Calculated properties

DFT-HSE06 predicts that the point defect O_i in β-silicon nitride (charge -1, spin 1/2, about Cs symmetry, nucleus: N with 3 Si at 1.74 to 1.75 Å, 2.5 Å from the atom with the most spin) (remark: this charge is never the stable one) has an isotropic part of the nitrogen-14 hyperfine tensor of 6.20 MHz, an axial part b of the ¹⁴N hyperfine interaction (A∥ = a_iso + 2b) of 3.69 MHz, a quadrupolar coupling constant C_Q for nitrogen-14 of -2.36 MHz, a quadrupolar asymmetry parameter η_Q of 0.10, a Voronoi atomic spin population ρ of 0.060 electrons and a net s-electron spin within the atom's projector augmented-wave sphere of 0.003 electrons.